Task: estimate the DFT-PBE result for an atomically thin sheet of hexagonal TiSSe (space group P6_3mc, hexagonal) (1-layer slab).
Answer: electron affinity 5.69 eV

Task: estimate the PBE+D3(BJ) result for an atomically thin sheet of 3R-MoS2 (3 monolayers) (remark: doubtful).
Answer: electron affinity 4.35 eV
Experiment gives MoS2 (P63/mmc) an electron affinity of 4 eV.

Task: estimate the DFT-r2SCAN result for a (110)-oriented orthorhombic SiO2 surface (space group C222_1, orthorhombic) (4.3 Å thick).
Answer: electron affinity 2.39 eV
In experiments on SiO2 (amorphous), the electron affinity is 0.9 eV (298 K).

Task: estimate the DFT-PBEsol result for an atomically thin sheet of Pt4Se7Te (remark: doubtful).
Answer: electron affinity 4.86 eV

Task: estimate the DFT-PBE result for a (100)-oriented beta-AgMgSb surface (4.5 Å thick).
Answer: electron affinity 3.51 eV

Task: estimate the HSE06@PBE result for a (110)-oriented beta-SiC surface (7.8 Å thick hydrogen-passivated film).
Answer: electron affinity 2.67 eV

Task: estimate the r²SCAN+D3(BJ) result for a (110)-oriented chalcopyrite BeSnP2 surface (7.6 Å thick).
Answer: electron affinity 4.56 eV

Q: What does DFT (LDA) give for an atomically thin sheet of 3R-MoSe2 (2 monolayers) (remark: doubtful)?
A: The electron affinity is 4.26 eV.

Q: What does PW91 give for a (001)-oriented orthorhombic Mg2ZnO3 surface (space group Immm, orthorhombic) (9.1 Å thick)?
A: The electron affinity is 2.72 eV.

Q: What does DFT-PBEsol give for the (101) surface of PtS (space group P42/mmc) (9.2 Å film)?
A: The electron affinity is 5.28 eV.

Task: estimate the LDA+U result for the (001) surface of TiO2 (space group Pnma) (9.0 Å film).
Answer: electron affinity 3.83 eV
Experiment gives TiO2 (rutile, P42/mnm) an electron affinity of 3.9 eV (approximate).

Q: What does DFT-PBE give for a (100)-oriented orthorhombic TiWO5 surface (space group Pmn2_1, orthorhombic) (3.8 Å thick)?
A: The electron affinity is 4.25 eV.

Task: estimate the DFT-HSE06 result for a (110)-oriented chalcopyrite ZnGeP2 surface (9.7 Å thick).
Answer: electron affinity 4.40 eV
Measurements on ZnGeP2 (I-42d) find an electron affinity of 3.58 eV.

Q: What does PBE+D3(BJ) give for an atomically thin sheet of delta-GaSe (space group P6_3mc, hexagonal) (2 monolayers)?
A: The electron affinity is 3.97 eV.
Measurements on GaSe (phase not stated) find an electron affinity of 3.35 eV.

Q: What does DFT-PBEsol give for a neutral Te vacancy in a sheet of MoSeTe (36-atom cell) (remark: doubtful)?
A: The electron affinity is 4.56 eV.

Task: estimate the DFT (LDA) result for the (11-20) surface of YInTeSe (space group R3m) (4.2 Å film).
Answer: electron affinity 3.46 eV

Task: estimate the HSEsol result for an atomically thin sheet of rhombohedral Sb2S3 (space group R-3m, rhombohedral) (3 monolayers).
Answer: electron affinity 5.18 eV

Task: estimate the SCAN result for an atomically thin sheet of monoclinic Mo2S3Se (space group Cm, monoclinic) (1-layer slab) (remark: doubtful).
Answer: electron affinity 4.38 eV

Task: estimate the DFT-PBE result for a (001)-oriented tetragonal Cu4TiS4 surface (space group I-42m, tetragonal) (21.4 Å thick).
Answer: electron affinity 4.59 eV

Q: What does PW91 give for the (100) surface of VSnO4 (space group Cmmm) (13.0 Å film)?
A: The electron affinity is 6.32 eV.

Task: estimate the HSE06@PBE result for a (001)-oriented rock salt AgCl surface (10.9 Å thick).
Answer: electron affinity 4.14 eV
In experiments on AgCl (Fm-3m), the electron affinity is 3 eV.

Task: estimate the DFT-PBEsol result for a (110)-oriented tetragonal YPbPS surface (space group P4/mmm, tetragonal) (5.7 Å thick).
Answer: electron affinity 3.04 eV

Task: estimate the DFT-PBEsol result for the (11-20) surface of In2GaAs2Sb (space group P3m1) (4.3 Å film).
Answer: electron affinity 3.74 eV

Q: What does r²SCAN+D3(BJ) give for the (010) surface of RbTlTe (space group Pnma) (10.2 Å film)?
A: The electron affinity is 2.30 eV.